Calculated properties

C impurity on an interstitial site at the 35.4° Σ27 (1 -4 1)/(-11 -4 5) asymmetric boundary in bcc Mo, site at rank 2 of 67 in descending stability according to a machine-learned interatomic potential, solute atoms per area 0.79 nm⁻²
functional: r2SCAN
remark: the solute changed the boundary's structure
minimum C-Mo internuclear distance: 2.10 Å
C solute Bader net charge: -1.51 e
V_Voronoi(C solute): 10.6 Å³